Crystal; Space group; System; Theory; Remark; Result
InSbSe3; -; neutral Sb-on-In antisite in a sheet, 35-atom cell; r²SCAN+D4; doubtful; ionization energy 5.5 eV
Co₃PtNi₂ intermetallic; -; film, in (100) orientation,, about 11 Å thick (on the ordered crystal's own axes), with Cu for the outermost Ni; HISS; -; computed band gap 0.0 eV
Ra₂SH₂; #139; -; r2SCAN meta-GGA; -; bulk modulus 36 GPa
GaIn₂PSb₂(100); #119; 8.7 Å film; HSE06 hybrid DFT; -; computed smallest direct gap 1.142 eV
Nb₁₀Mo intermetallic; #12; (001) facet, 18.5 Å film; r2SCAN meta-GGA; -; density of states within about 0.2 eV of the Fermi level 1.241 states/eV per atom
PbBa₂Br₃I₃; #189; -; DFT (PBEsol); -; "hole mass (harmonic mean over directions) 0.727 m_e; shear modulus (Hill average) 15.36 GPa; Young's modulus (Hill average) 39.81 GPa; elastic constant C11 52.84 GPa; elastic constant C12 22.51 GPa; elastic constant C13 25.19 GPa"
PuCu2Si2; I4/mmm; (100) surface, 3.9 Å film; DFT (PBEsol); not the ground state; "density of states within about 0.2 eV of the Fermi level 2.049 states/eV per atom; spin polarisation near the Fermi level 79.08 %; largest spin moment on one atom 5.000 μB"
chalcopyrite AGS; -; W_Ga defect, 1 in 10; r2SCAN meta-GGA; -; substitution energy 2.9 eV